Within HSE06 hybrid DFT, the point defect Va_O⁰ (3-fold site) in cubic Hf₃SiO₈ (P-43m, no. 215) (cell size N_atoms = 48) is found to have a mean outward shift of the defect site's first shell of neighbours of -0.061 Å and a largest shift of a host atom of 0.071 Å.

The point defect Va_S⁰ (site 6 of 10) in monoclinic W₄NbS₁₀ (Cm, no. 8) (30-atom supercell, elemental reference states) was studied in PET-OMAD-S (machine-learned potential) (remark: doubtful: it includes the strain energy of another functional's geometry), where its defect formation energy equals 3.47 eV.

Bi substituting for Te in HgZn3Se3Te (P3m1) (1 in 4) was studied in r2SCAN+rVV10 (remark: doubtful: the moment doesn't fit the electron count, so bands are partly filled on this k-mesh), where its net spin moment of the cell equals 0.667 μB and its largest spin moment on one atom equals 0.146 μB.

Ti2VPt (Ama2) was studied in HSE06 hybrid DFT, where its volume equals 14.9 Å³/atom.

Within DFT-LDA, the (110) surface plane of cubic SnZnBa₂ (Fm-3m, no. 225) (thickness t = 11.6 Å) is found to have a calculated band gap of 0.00 eV.

Within r2SCAN meta-GGA, trigonal Zn₂HgMgTe₄ (P3m1, no. 156) is found to have an energy of formation of -0.57 eV/atom.

The point defect Br_Te in rhombohedral Sb₂Se₂Te (R-3m, no. 166) (substituted fraction x = 1/7) was studied in HSE06+D3(BJ), where its calculated widest gap near the Fermi level equals 0.685 eV and its calculated gap between filled and empty levels equals 0.000 eV.

Within DFT (PBEsol), the point defect Sb_Fe in cubic AlFeCo₂ (Fm-3m, no. 225) (substituted fraction x = 1/8) is found to have a substitution energy of 0.97 eV.

Within HSE06 hybrid DFT, trigonal Mg₂CaP₂O₈ (P-3, no. 147) is found to have a lattice constant a of 5.157 Å, a lattice constant c of 7.606 Å, a density of 2.641 g/cm³, a mean distance to the nearest neighbour of 1.653 Å and a shortest distance between two atoms of 1.505 Å.

The (001) surface plane of tetragonal Ga₂Ir₄SrGe₄ (I-42m, no. 121) (thickness t = 13.4 Å) was studied in DFT (PBEsol), where its density of states within about 0.2 eV of the Fermi level equals 0.356 states/eV per atom.

Within r2SCAN meta-GGA, the point defect In_Po in cubic PoSe₃ (Im-3m, no. 229) (substituted fraction x = 1/16) (remark: doubtful: the k-mesh, or the interpolation on it, may be too coarse) is found to have a density of states within about 0.4 eV of the Fermi level of 0.438 states/eV per atom.

hexagonal AuAgCa₂As₂ (P-6m2, no. 187) was studied in DFT-LDA, where its density of states within about 0.2 eV of the Fermi level equals 0.032 states/eV per atom.

A sheet of ZrSe2 (P63mc) (1 layer) was studied in PET-OMAD-S+D3(BJ) (machine-learned potential), where its cleavage energy equals 0.70 J/m2.

Within vdW-DF2, Pb substituting for In in Sc3Pd2In3 (P-62m) (1 in 9) is found to have a density of states within about 0.4 eV of the Fermi level of 0.618 states/eV per atom.

The point defect Va_Fr⁰ in tetragonal Rb₃FrSe₂ (P-4m2, no. 115) (cell size N_atoms = 24) was studied in DFT-LDA (remark: doubtful), where its net spin moment of the cell equals 0.198 μB and its largest spin moment on one atom equals 0.015 μB.

Within MACE-MPA-0 (machine-learned potential), the (100) surface of NbNi2 (Cmcm) (7.8 Å film) is found to have a surface energy of 2.33 J/m2.

The point defect Va_Pt⁰ in tetragonal In₃PtBa (P4/nmm, no. 129) (30-atom supercell, elemental reference states) was studied in rMS-RPBEl (remark: doubtful: it includes the strain energy of another functional's geometry), where its defect formation energy equals 1.60 eV.

Within DFT (PBEsol), the point defect Sb_Ta in rhombohedral TaBa₃NaO₆ (R-3c, no. 167) (substituted fraction x = 1/4) is found to have a substitution energy of 4.79 eV.

Within MS-B86bl, the point defect Va_Bi⁰ in tetragonal BiAlLa₆ (P4/mmm, no. 123) (cell size N_atoms = 32) is found to have a density of states within about 0.4 eV of the Fermi level of 1.269 states/eV per atom.

orthorhombic Pd₂Ni₂FeZr (Imm2, no. 44) was studied in r2SCAN meta-GGA, where its mean distance from Pd to its 6 nearest neighbours equals 2.520 Å.

hexagonal Ga₃CoTi₂ (P6₃/mmc, no. 194) was studied in PET-OMat-S (machine-learned potential), where its volume equals 14.6 Å³/atom.

Within PBEsol+SOC, cubic PtMgAs (F-43m, no. 216) is found to have a density of states within about 0.4 eV of the Fermi level of 0.422 states/eV per atom.

Within DFT (PBEsol), the (10-10) surface of Sc3GaO (P63/mmc) (10.5 Å film) is found to have a density of states within about 0.2 eV of the Fermi level of 1.042 states/eV per atom.

The point defect Va_Sr⁰ in rhombohedral SrHfO₃ (strontium hafnium oxide) (R-3, no. 148) (30-atom supercell, elemental reference states) was studied in WC (remark: doubtful: it includes the strain energy of another functional's geometry), where its defect formation energy equals 9.34 eV.

The point defect Ru_V in rutile vanadium(IV) oxide (with 12.5% ruthenium) was studied in MS-B86bl (remark: doubtful), where its density of states within about 0.4 eV of the Fermi level equals 0.379 states/eV per atom, its spin polarisation near the Fermi level equals 94.10 %, its net spin moment of the cell equals 5 μB and its largest spin moment on one atom equals 1.143 μB.

Within r2SCAN meta-GGA, a neutral Hf-on-Ti antisite (site 1 of 3) in HfTi3Pd2 (P4mm) (24-atom cell) is found to have a density of states within about 0.4 eV of the Fermi level of 0.678 states/eV per atom.

Within DFT (PBEsol), tetragonal BiMg₄K₂Rb₂Sb₃ (I4mm, no. 107) is found to have a bulk modulus of 22 GPa.

The point defect Cr_Fe (4-fold site) in rhombohedral H₃Fe₂O₃Cl (R-3m, no. 166) (substituted fraction x = 1/8) was studied in r2SCAN meta-GGA, where its lattice constant a equals 6.961 Å, its lattice constant c equals 14.36 Å, its mean distance from the doped site to its 4 nearest neighbours equals 2.036 Å and its change in volume per atom equals 1.067 %.

Within r2SCAN meta-GGA, monoclinic GaIn₆ (C2/m, no. 12) is found to have a density of states within about 0.4 eV of the Fermi level of 0.446 states/eV per atom.

An atomically thin sheet of rhombohedral Y₂CBr₂ (R-3m, no. 166) (3L) was studied in HSE06+D3, where its mean distance to the nearest neighbour equals 2.674 Å, its height between the outermost atoms equals 26.21 Å and its mean spacing of the layers equals 9.862 Å.

Within HSE06 hybrid DFT, a (010)-oriented film of Au₄HfSc (film thickness ca. 9 Å, Miller indices {100} in the underlying tetragonal lattice, Hg substitution at the outermost Au positions) is found to have a work function of 3.97 eV.

Within vdW-DF, the point defect In_Si (site 2 of 2) in trigonal Pd₂Si (dipalladium silicide) (P31m, no. 157) (substituted fraction x = 1/9) (remark: doubtful: it includes the strain energy of another functional's geometry) is found to have a substitution energy of 0.37 eV.